First-principles data

| Crystal | Space group | System | Theory | Remark | Result |
|---|---|---|---|---|---|
| one Zr atom on a suspended graphene membrane with two adjacent carbon atoms missing | - | - | r2SCAN+rVV10 | not checked against measurements; leaving the opening costs more | E$_{b}$ for penetration through the sheet, from the landing site 2.36 eV |
| reaction Cu(hfac)(vtms)(g) + 3 Al(CH3)3(g) → CuAl2(s) + Al(hfac)(CH3)2(g) + vtms(g) + 7/3 CH3CCH(g) + 35/6 H2(g) | - | hfac: hexafluoroacetylacetonate, vtms: vinyltrimethylsilane, SiC5H12 | ωB97M(2) with measured sublimation enthalpies and rev-vdW-DF2's formation energy of the solid | the same calculation in ωB97M-V missed its lab check | reaction enthalpy at 298 K 4.06 eV |
| low-density amorphous structure of InGaZnO$_{4}$ at 5.53 grams per cubic centimetre | - | Ga atom (bonded to 4 O; 3.22 Å from the defect) at an O vacancy holding one H (charge -1; as H on metal; the missing O was bonded to 2 In and 1 Zn; nearest metals Zn at 1.7 Å, In at 1.7 Å, In at 2.3 Å, Zn at 3.2 Å and In at 3.3 Å) | r²SCAN | such values missed their lab check; a learned potential made the glass; metals trap two of the electrons, and in HSE06 such forms are almost never as stable as charge +1; the sign means little, as η is near 1 | ⁷¹Ga quadrupolar coupling constant C_Q 16.0 MHz; quadrupolar asymmetry parameter η$_{Q}$ 0.92 |
| tetragonal Ru$_{2}$Al$_{3}$ intermetallic | No. 139 | N interstitial migration, in the slowest direction, along [001] | r2SCAN + harmonic transition-state theory | not checked against measurements; reaching this path from the most stable site may cost more | log₁₀ D (D in m²/s) at 100 °C -40.1; log₁₀ D (D in m²/s) at 400 °C -24.7; log₁₀ D (D in m²/s) at 800 °C -17.5; activation energy for diffusion from the Arrhenius slope at 400 °C 2.56 eV; log10 of the diffusion pre-exponential factor D$_{0}$ (m²/s) at 400 °C -5.5 |
| an adatom of N on free-standing monolayer 2H-MoS2 | - | - | HSE | - | favored charge state with the Fermi energy at the gap centre 0.00 e; largest stable q (signed) 1 e; smallest stable q (signed) -1 e |
| Cl/W(110) with 4.7 Cl atoms nm⁻² adsorbed on the originally clean surface | - | reaction 1/2 Cl2(g) → Cl(surface), 0.85 nm² cell | RPBE//r2SCAN+rVV10 | r2SCAN+rVV10 missed its lab check | average ΔE of reaction over the coverage range from zero to the present coverage -2.32 eV; mean energy of reaction for raising the coverage from 3.5 per nm² to this value -2.25 eV |
| wurtzite-type GaN with zinc substituted on 8.33% and titanium on 8.33% of the cation sites | - | stress-free, one quasi-random Ga40Zn4Ti4N48 cell, uniform polarization reversal through the layered hexagonal structure | HSE06 on r2SCAN+rVV10 geometries | - | theoretical band-gap energy (at the transition state) 2.75 eV |
| wurtzite zinc(II) oxide | No. 186 | N replacing O (N$_{O}$), net spin 2 μB at charge +3 and 1 μB at charge +2 | HISS | one charge is never the lowest (negative U); such values missed their lab check | photon energy of vertical emission on electron capture at charge +3, if radiative 0.63 eV; E$_{opt}$ (vertical), hole photoionization to the valence band from charge +3 2.83 eV |
| amorphous In-Ga-Zn-O (In:Ga:Zn = 2:2:1) | - | In atom (bonded to 6 O; 3.49 Å from the defect) at interstitial H (charge +1; as a hydroxyl; nearest metals In at 2.3 Å, Ga at 2.6 Å, In at 2.6 Å, In at 2.7 Å and Ga at 2.9 Å) | LAK on r2SCAN geometries | such values missed their lab check, which had only other elements; a learned potential made the glass | nuclear quadrupole interaction constant C_Q(¹¹⁵In) 136 MHz |
| gas-phase dissociative ionization e⁻ + MoO2(acac) → MoO(acac)⁺ + O + 2 e⁻ | - | acac: acetylacetonato | B2GP-PLYP-D3(BJ)//ωB97X-D3(BJ) | not checked against measurements | thermochemical threshold at 0 K 13.14 eV |
| (111) twin boundary of MnP-structure NiSi doped with B on an interstitial site | - | one solute atom per 1.14 nm² | RPBE | not checked against measurements | ground-state-site segregation energy from an interstitial site in bulk NiSi (negative if energetically favourable) -1.56 eV |
| gas-phase ligand exchange via proton transfer TiF4 + (CH3)2NNH2 → Ti(CH3N(CH3)NH)F3 + HF | - | - | ωB97M-V//ωB97X-D3(BJ) | - | quantum tunnelling correction factor at 100 °C from the Eckart model for the highest transition state 1; quantum tunnelling correction factor at 200 °C from the Eckart model for the highest transition state 1; quantum tunnelling correction factor at 300 °C from the Eckart model for the highest transition state 1; quantum tunnelling correction factor at 400 °C from the Eckart model for the highest transition state 1 |
| CH$_{3}$C(CH$_{2}$)CH$_{3}$ on CsCl-structured RuSi(110), mixed Ru/Si termination | - | - | detailed balance with unit sticking on optB88-vdW//rev-vdW-DF2 | the same calculation in rev-vdW-DF2 missed its lab check on binding energies | log10 k$_{des}$ (s⁻¹) at 200 °C 9.1; log10 k$_{des}$ (s⁻¹) at 300 °C 10.5; log10 k$_{des}$ (s⁻¹) at 400 °C 11.4 |
| In-O bond breaking by H$_{2}$O$_{2}$(aq), without O-O scission, in In$_{2}$O$_{3}$ modeled as an In(OH)$_{2}$(H$_{2}$O)-OIn(OH)$_{2}$(H$_{2}$O) cluster | - | 3 further explicit waters, etchant at 1 mol/L, a path on which the metal first binds the new group | ωB97M-V/SMD//B3LYP-D4 | this method missed its lab check; the metal has fewer neighbors than in many solids, so may react far more easily than its film; the metal may hold too few waters; ωB97M-V's barriers on metals are below measured ones; forms with a further bridge, which can be much lower, were left out | contribution of the gas-phase electronic energy to Δ‡G at T = 25 °C 55.9 kJ/mol; continuum solvation correction ΔΔG_solv to the free-energy barrier at 25 °C -8.2 kJ/mol; ΔZPVE term in ΔG‡ (25 °C) -5.1 kJ/mol; thermal enthalpy term ΔH‡_therm of the Gibbs energy of activation at 25 °C -1.8 kJ/mol; −TΔ‡S (25 °C) 2.7 kJ/mol |
| the asymmetric 40.5° grain boundary (5 -14 3)/(-5 -13 6) (Σ23) in fcc Rh | - | - | r²SCAN | - | largest interstitial site radius, center to nearest nucleus 2.18 angstrom |
| (111) surface of silicon with every outermost atom terminated by a single hydrogen atom | - | etch step (*Si)3Si(OH) + H2O(g) → (*Si)2Si(OH)2 + *SiH (H2O breaking the Si-Si back bond), 1.15 nm² cell | rev-vdW-DF2//r2SCAN+rVV10 | r2SCAN+rVV10 missed its lab check on barriers | activation energy from the adsorbed state 1.94 eV; ΔE$_{TS}$ vs. isolated reactants 1.50 eV; reverse activation energy 1.60 eV |
| reaction of Ti(CH$_{3}$)Cl$_{3}$ with HCl to form TiCl$_{4}$ and CH$_{4}$ in the gas phase | - | - | transition-state theory with Eckart tunneling on PBE0-D3(BJ)//ωB97X-D3(BJ) | the same calculation in ωB97M-V missed its lab check on rates | log10 of the high-pressure-limit rate constant (cm³ molecule⁻¹ s⁻¹) at 100 °C -19.7; log10 of the high-pressure-limit rate constant (cm³ molecule⁻¹ s⁻¹) at 200 °C -18.4; log10 of the high-pressure-limit rate constant (cm³ molecule⁻¹ s⁻¹) at 300 °C -17.5; log10 of the high-pressure-limit rate constant (cm³ molecule⁻¹ s⁻¹) at 400 °C -16.9 |
| MoSi2 | I4/mmm | Ti migration by the vacancy mechanism, on Mo's site, paired with a vacancy of Mo | RPBE on r2SCAN geometries | the same calculation in r2SCAN missed its lab check; may not be converged with the cell's size; a structure wasn't relaxed in its final electronic state; an upper bound | E$_{a}$ for diffusion at constant c$_{v}$ 5.67 eV |
| gaseous MoBr2(CO)4 | - | name: dibromotetracarbonylmolybdenum | PBE0-D3(BJ)//ωB97X-D3(BJ) | not checked against measurements | vertical ionization energy 8.16 eV; adiabatic ionization potential 8.05 eV; VEA 2.48 eV; adiabatic EA 3.26 eV; VDE of the anion 3.87 eV |
| a 6-atom Cu cluster on Cu(111) | - | unreacted with the surface | RPBE | the same calculation in r2SCAN+rVV10 missed its lab check | energy of the heaped or upright form less the flat-lying form 0.29 eV |
| gas-phase reaction SiMeCl3 + HF → SiMeFCl2 + HCl | - | - | PBE0-D3(BJ) | not checked against measurements; the barrier from the reactants' complex may be much higher | single-step enthalpy of the transition state relative to separated reactants at 298 K 112.2 kJ/mol; entropy change from separated reactants to the transition state of one step (298 K, 1 bar) -137 J/(mol K) |
| SiO2 on Si3N4 | - | Si atom (bonded to 3 O at 1.70 to 1.74 Å; 1.7 Å from the defect's centre; 1.7 Å into the amorphous SiO2 from the interface) at an O vacancy (charge -1; spin moment 1 μB; 2.7 Å into the amorphous SiO2 from the interface) in a stack | PBEsol ΔSCF on HSE06 geometries | atoms' shifts narrowly missed their lab check; one small model of the interface; the mean of any spin-split line; the frozen core made Si's shifts 12% too large in test molecules | Si 2p BE shift vs. the same atom without the defect -3.06 eV |
| clean, distorted cubic TaN(100) surface | - | Si atom (in C3H9Si; bonded to 3 C, and to N of the surface) of reacted SiHMe3 (split into C3H9Si (on N) and H (on Ta)), coverage 0.65 per nm² | PBEsol ΔSCF on r2SCAN+rVV10 geometries | its lab check passed, but had no case like this; the thin slab distorts; the surface is metastable, as it has a lower form; the slab is probably too thin, so it may be 0.4 eV off; other products may be lower | E$_{B}$(Si 2p3/2) (E$_{F}$ = 0, calibrated to one experimental line) 101.22 eV |
| amorphous SiO$_{2}$ with 4.1 OH/nm² | - | 1-hexene adsorbed, 1.45 nm² cell | r2SCAN+rVV10 | one patch of a glass that a learned potential made; the slab has a lower form | minimum C(molecule)–H(surface) distance 2.10 angstrom; adsorbate net charge from Bader analysis 0.07 e |